First-principles data

formula  space group  method  result
Cr5Ir6Si  Immm  DFT-r2SCAN  mean net atomic charge of Cr from Bader analysis 1.00 e; mean net atomic charge of Ir from Bader analysis -1.03 e; mean net atomic charge of Si from Bader analysis 1.20 e
Mn2Pd4GaSb  No. 166  DFT-r2SCAN  mean net atomic charge of Mn from Bader analysis 0.91 e; mean net atomic charge of Pd from Bader analysis -0.62 e; mean net atomic charge of Ga from Bader analysis 0.49 e; mean net atomic charge of Sb from Bader analysis 0.16 e
ScNbAs  No. 62  DFT-r2SCAN  mean net atomic charge of Sc from Bader analysis 1.46 e; mean net atomic charge of Nb from Bader analysis 0.25 e; mean net atomic charge of As from Bader analysis -1.71 e
Nb2VFe3  No. 166  DFT-r2SCAN  mean net atomic charge of Nb from Bader analysis 0.70 e; mean net atomic charge of V from Bader analysis 0.44 e; mean net atomic charge of Fe from Bader analysis -0.61 e
BiF5  No. 15  r²SCAN+rVV10  mean net atomic charge of Bi from Bader analysis 3.00 e; mean net atomic charge of F from Bader analysis -0.60 e
Cs2Mn(SO4)2·6H2O  No. 14  r²SCAN+U  mean net atomic charge of Cs from Bader analysis 0.92 e; mean net atomic charge of Mn from Bader analysis 1.62 e; mean net atomic charge of H from Bader analysis 0.64 e; mean net atomic charge of S from Bader analysis 4.06 e; mean net atomic charge of O from Bader analysis -1.38 e
La6N5S  No. 12  DFT-r2SCAN  mean net atomic charge of La from Bader analysis 1.76 e; mean net atomic charge of N from Bader analysis -1.83 e; mean net atomic charge of S from Bader analysis -1.42 e
Li2HgGa2Br6  No. 2  r²SCAN+rVV10  mean net atomic charge of Li from Bader analysis 0.91 e; mean net atomic charge of Hg from Bader analysis -0.03 e; mean net atomic charge of Ga from Bader analysis 1.00 e; mean net atomic charge of Br from Bader analysis -0.63 e
LaMn2Rh3  No. 191  DFT-r2SCAN  mean net atomic charge of La from Bader analysis 1.55 e; mean net atomic charge of Mn from Bader analysis 0.58 e; mean net atomic charge of Rh from Bader analysis -0.91 e
Ba4NpZr3O12  Im-3m  r²SCAN+U  mean net atomic charge of Ba from Bader analysis 1.58 e; mean net atomic charge of Np from Bader analysis 2.46 e; mean net atomic charge of Zr from Bader analysis 2.64 e; mean net atomic charge of O from Bader analysis -1.39 e
CoF2·2H2O  No. 2  r²SCAN+U+rVV10  mean net atomic charge of Co from Bader analysis 1.53 e; mean net atomic charge of O from Bader analysis -1.27 e; mean net atomic charge of H from Bader analysis 0.65 e; mean net atomic charge of F from Bader analysis -0.80 e
Zr3RuIr2Ga3  P-62m  DFT-r2SCAN  mean net atomic charge of Zr from Bader analysis 1.66 e; mean net atomic charge of Ru from Bader analysis -1.12 e; mean net atomic charge of Ir from Bader analysis -1.88 e; mean net atomic charge of Ga from Bader analysis -0.03 e
TlAg2AsSe4  No. 23  r²SCAN+rVV10  mean net atomic charge of Tl from Bader analysis 0.59 e; mean net atomic charge of Ag from Bader analysis 0.34 e; mean net atomic charge of As from Bader analysis 0.64 e; mean net atomic charge of Se from Bader analysis -0.48 e
CaBi  No. 123  r²SCAN+rVV10  mean net atomic charge of Ca from Bader analysis 1.36 e; mean net atomic charge of Bi from Bader analysis -1.36 e
Ag2MgInTe4  I-4  r²SCAN+rVV10  mean net atomic charge of Ag from Bader analysis 0.14 e; mean net atomic charge of Mg from Bader analysis 1.59 e; mean net atomic charge of In from Bader analysis 0.82 e; mean net atomic charge of Te from Bader analysis -0.67 e
KLiBi2F8  P-1  DFT-r2SCAN  mean net atomic charge of K from Bader analysis 0.89 e; mean net atomic charge of Li from Bader analysis 0.93 e; mean net atomic charge of Bi from Bader analysis 2.27 e; mean net atomic charge of F from Bader analysis -0.79 e
Sr3In8  No. 71  DFT-r2SCAN  mean net atomic charge of Sr from Bader analysis 1.40 e; mean net atomic charge of In from Bader analysis -0.53 e
YPd2Ge  No. 62  DFT-r2SCAN  mean net atomic charge of Y from Bader analysis 1.77 e; mean net atomic charge of Pd from Bader analysis -0.79 e; mean net atomic charge of Ge from Bader analysis -0.19 e
C11H14N2O  C2/c  r²SCAN+rVV10  mean net atomic charge of C from Bader analysis 0.28 e; mean net atomic charge of H from Bader analysis 0.06 e; mean net atomic charge of O from Bader analysis -1.22 e; mean net atomic charge of N from Bader analysis -1.34 e
Na6O(PO4)Cl  No. 216  DFT-r2SCAN  mean net atomic charge of Na from Bader analysis 0.87 e; mean net atomic charge of P from Bader analysis 3.85 e; mean net atomic charge of O from Bader analysis -1.62 e; mean net atomic charge of Cl from Bader analysis -0.92 e
NaSr2TeO6  No. 14  DFT-r2SCAN  mean net atomic charge of Na from Bader analysis 0.88 e; mean net atomic charge of Sr from Bader analysis 1.65 e; mean net atomic charge of Te from Bader analysis 3.43 e; mean net atomic charge of O from Bader analysis -1.27 e
Y8CO4N3  No. 166  DFT-r2SCAN  mean net atomic charge of Y from Bader analysis 1.84 e; mean net atomic charge of C from Bader analysis -2.35 e; mean net atomic charge of O from Bader analysis -1.56 e; mean net atomic charge of N from Bader analysis -2.04 e
ScAlIrO6  No. 163  DFT-r2SCAN  mean net atomic charge of Sc from Bader analysis 2.19 e; mean net atomic charge of Al from Bader analysis 2.59 e; mean net atomic charge of Ir from Bader analysis 2.28 e; mean net atomic charge of O from Bader analysis -1.18 e
Y5ScAu6  Immm  DFT-r2SCAN  mean net atomic charge of Y from Bader analysis 1.73 e; mean net atomic charge of Sc from Bader analysis 1.65 e; mean net atomic charge of Au from Bader analysis -1.72 e